Computed values

According to PBE, HfTiN2F2 (P-4m2) (remark: doubtful) has a hole mass (harmonic mean over directions) of 1.433 m_e. According to BLYP, Pb₂ZrSnO₆ (P4mm) (remark: doubtful) has a hole mass (harmonic mean over directions) of 1.521 m_e. At the PBEsol level, NaYGe₂O₆ (P4/mmm) shows a hole mass (harmonic mean over directions) of 1.797 m_e. At the PBE level, YScAlN₃ (I4mm) shows a hole mass (harmonic mean over directions) of 0.410 m_e. At the LDA level, SZO (SrZrO₃) (Pm3̄m) (in the SrTiO₃ lattice) shows a hole mass (harmonic mean over directions) of 0.547 m_e. According to PBEsol, In₂Ga₂SSe₃ (P3m1) ((0001)-plane biaxial strain: +2%, cell clamped out of plane) has a hole mass (harmonic mean over directions) of 0.368 m_e. At the TASK level, Sc₃C₂F (P3̄m1) (remark: doubtful) shows a hole mass (harmonic mean over directions) of 0.956 m_e. At the PBE+D3(BJ) level, Sb₂Cl₃Br₃ (Pm) (remark: doubtful) shows a hole mass (harmonic mean over directions) of 2.021 m_e. According to RPBE, Ag₂ClI (R3̄m) has a hole mass (harmonic mean over directions) of 0.529 m_e. At the PBE+D3(BJ) level, W₅S₆Se₄ (Cm) ((001)-plane biaxial strain: -2.4%, cell clamped out of plane) shows a hole mass (harmonic mean over directions) of 0.708 m_e, an energy relative to the unstrained cell of 13.31 meV/atom and a mean in-plane stress, positive in tension of -5.025 GPa. According to mBJ, MgGeO3 (R32) (remark: doubtful) has a hole mass (harmonic mean over directions) of 3.323 m_e. At the rev-vdW-DF2 level, ZrPtS₄ (P2/m) shows a hole mass (harmonic mean over directions) of 0.553 m_e. According to r²SCAN, SnSi₃O₈ (P3) (under 1.5 GPa) has a hole mass (harmonic mean over directions) of 2.330 m_e. According to PBE, HfZr₄O₁₀ (R3̄m) (under 9 GPa) has a hole mass (harmonic mean over directions) of 0.716 m_e. At the PBE level, disilver trioxide (Ag₂O₃) (Fdd2) shows a hole mass (harmonic mean over directions) of 3.374 m_e. According to PBEsol, Hf3SnO8 (Amm2) has a hole mass (harmonic mean over directions) of 1.450 m_e.